Computed values

* BeCdGe2P4 [No. 82]: perturbation theory (r²SCAN) electronic dielectric constant supplied to AMSET 10.4
* NaCl-type zirconium monoarsenide: r2SCAN ρ_calc 6.79 g/cc, energy relative to competing phases 65 meV atom⁻¹, N(EF) 0.50 per eV per atom
* HfTi4Bi4(120) surface [No. 87]: r2SCAN work function Φ 4.04 eV
* zinc indium selenide [No. 82]: ensemble Monte Carlo (on r²SCAN's valleys corrected by HSE06) percentage fall in electron velocity from its maximum on doubling the field 31 %, electron vd,max 1.57 10⁷ cm/s, applied field needed to bring electrons to 90% of their highest drift velocity 21 kV/cm, Monte Carlo electron mobility along the field 750 cm²/(V s), electric field at peak electron drift velocity 28 kV/cm, average carrier energy for electrons under a 100 kV/cm applied field 0.810 eV
* AgBi3O6 [No. 10]: HSEsol electronic dielectric constant 6.40, minimum optical phonon frequency at q = 0 24 cm⁻¹, max. Gamma-point phonon frequency (incl. LO/TO splitting) 635 cm⁻¹
* SrV2O5 [No. 59], temperature: 300, mass of: Sr, mass: 24.3: Boltzmann equation in r²SCAN+U, with Sr's mass set to 24.3 (remark: without scattering by spins) directionally averaged κL at 300 K from the r2SCAN+U phonon BTE with one element's mass altered 8.82 W/(m·K), lattice thermal conductivity along the most conductive direction at 300 K from the Boltzmann transport equation (r2SCAN+U, atomic mass of one element changed) 12.82 W/(m·K), smallest principal value of the lattice thermal conductivity tensor at 300 K from the Boltzmann transport equation with r²SCAN+U and a modified mass for one element 4.87 W/(m·K), max/min anisotropy of κ_lat at 300 K from the r2SCAN+U phonon BTE with mass substitution on one element 2.64, mean lattice thermal conductivity κl at 300 K with all elements monoisotopic and one assigned a different mass (Boltzmann transport, r2SCAN with a Hubbard U) 8.84 W/(m·K), lattice thermal conductivity along the a axis at 300 K from the Boltzmann transport equation using r²SCAN+U, with the mass of one element altered 12.82 W/(m·K)
* KBa2O [No. 67]: r²SCAN+rVV10 formation enthalpy -1.39 eV atom⁻¹
* CuGaSnS4 [No. 74], temperature: 300, mass of: Ga, mass: 192.2: Boltzmann equation in r²SCAN+rVV10, with Ga's mass set to 192.2 r2SCAN BTE 4ph share of heat-carrying phonon scattering at T = 300 K with mass substitution on one element 8.4 %, phonon mean free path at 50% cumulative lattice thermal conductivity at 300 K (BTE, r2SCAN, one element's mass changed) 108.2 nm, lattice thermal conductivity along the a axis at 300 K from the Boltzmann transport equation in r2SCAN with the atomic mass of one element changed 4.01 W/(m·K), r2SCAN lattice thermal conductivity κ_lat in the b direction at 300 K from the Boltzmann transport equation with one element's mass altered 3.89 W/(m·K), phonon thermal conductivity in the c direction at 300 K from the BTE with r2SCAN force constants and one element assigned a different mass 4.06 W/(m·K)
* Ho5S4 [R-3m]: linear response in r²SCAN electron-phonon coupling constant λ 0.60
* Sn5Te6 [No. 12], temperature: 300: Boltzmann equation in PET-MAD, on a structure that the potential relaxed and DFT didn't (remark: without scattering by electrons; metallic, and in good metals electrons carry most of the heat; the lattice part leaves out scattering by electrons, so may be too high) mean lattice thermal conductivity κL at 300 K (BTE, machine learning potential) 1.19 W/(m·K), phonon thermal conductivity in the direction of highest conductivity at 300 K from Boltzmann transport calculations with an ML potential 1.50 W/(m·K), min. principal κL (300 K, BTE, MLIP) 1.00 W/(m·K), max-to-min anisotropy ratio of the phonon thermal conductivity at 300 K from BTE calculations with a machine-learned force field 1.51, average lattice thermal conductivity without isotope scattering at 300 K from the Boltzmann transport equation with a machine-learned interatomic potential 1.20 W/(m·K), MLIP lattice thermal conductivity in the a direction at 300 K from the phonon BTE 1.25 W/(m·K)
* AgCdAlTe3 [No. 21]: r²SCANh formation enthalpy -0.52 eV atom⁻¹
* In3AsSe2S(010) surface [No. 31]: r²SCAN+rVV10 surface energy σ 0.63 J/m2
* Li2YTa2O7 [I4/mmm]: r2SCAN net magnetic moment μ 0.00 μB/atom
* lithium manganese arsenate [No. 62]: r²SCAN+U ρ_calc 4.10 g/cc, energy relative to competing phases -5 meV atom⁻¹
* Cs2PtC2 [No. 164]: Boltzmann equation in r²SCAN off-diagonal fraction κOD/κL at 300 K (BTE, r2SCAN) 2.85 %, r2SCAN Boltzmann-transport lattice thermal conductivity anisotropy (highest/lowest direction) at 300 K 13.77, smallest eigenvalue of the κL tensor at 300 K (r2SCAN-BTE) 1.12 W/(m·K), mean relative phonon linewidth at 300 K (BTE, r2SCAN) 2.76 %, average lattice thermal conductivity at 300 K from the Boltzmann transport equation with r2SCAN 5.90 W/(m·K), r²SCAN κl,avg at T = 300 K and grain size d = 50 nm 4.4 W/(m·K)
* Na2Mn3O7 [No. 2], temperature: 300, grain: 50, mass of: Na, mass: 108.0: Boltzmann equation in r²SCAN+U, with Na's mass set to 108 (remark: without scattering by spins) b-axis κL at 300 K (r2SCAN+U, phonon BTE, one element's mass altered) 3.23 W/(m·K), phonon thermal conductivity in the c direction at 300 K from the BTE with r2SCAN+U force constants and an artificial mass for one element 4.48 W/(m·K), average lattice thermal conductivity for a grain size of 50 nm at 300 K (BTE, r2SCAN+U, atomic mass of one element changed) 2.91 W/(m·K)
* Ba2MgIn3 [No. 8]: anisotropic Eliashberg theory in r²SCAN anisotropic Eliashberg Tc with the r2SCAN functional (incl. SOC correction, if any) 0.1 K
* stannite Cu2HgGeTe4: HSE06 mean atomic volume 28.8 Å³ per atom
* MnPd2(013) surface [No. 62]: r2SCAN surface energy σ 1.57 J/m2
* BaPdSi3 [I4mm]: r²SCAN, from the optical spectrum free-carrier plasma frequency ωp 5.02 eV
* Fe5Ge2B [I4/mcm], (112) surface: r2SCAN surface energy σ 1.34 J/m2
* Ge3SbTe6(10-1) surface [No. 11]: r²SCAN+rVV10 work function Φ 4.50 eV
* BaTa8O14 [No. 55]: r2SCAN net magnetic moment μ 0.00 μB/atom
* wurtzite-derived Zn3MoN4: Boltzmann equation in r²SCAN off-diagonal fraction κOD/κL at 300 K (BTE, r2SCAN) 0.83 %, r2SCAN Boltzmann-transport lattice thermal conductivity anisotropy (highest/lowest direction) at 300 K 1.21, smallest principal value of the lattice thermal conductivity tensor at 300 K calculated with the r²SCAN functional 29.0 W/(m·K), mean relative phonon linewidth at 300 K (BTE, r2SCAN) 1.08 %, average lattice thermal conductivity at 300 K from the Boltzmann transport equation with r2SCAN 31.49 W/(m·K)
* Ca2GaGe [Amm2]: r2SCAN formation enthalpy -0.70 eV atom⁻¹
* monoclinic SrBiO3: HSE06, with r²SCAN's spin-orbit correction calculated absorber energy bandgap (Eg) in the photodiode 1.10 eV
* lithium scandium oxide [No. 141]: r2SCAN high-frequency dielectric constant ε∞ (r2SCAN) 3.94
* Cu2HgSiS4 [Pmn21]: HSE06, with r²SCAN's spin-orbit correction calculated absorber energy bandgap (Eg) in the photodiode 1.68 eV
* NdAg8Zn4(112) surface [No. 139]: r2SCAN work function Φ 3.93 eV
* TlPr3O6(110) surface [No. 36]: r2SCAN surface energy σ 0.95 J/m2
* HfZn2Ga [No. 123]: r2SCAN bulk modulus K 118 GPa
* Sr9Pb3N2 [P-3m1], (01-12) surface: r2SCAN work function Φ 2.50 eV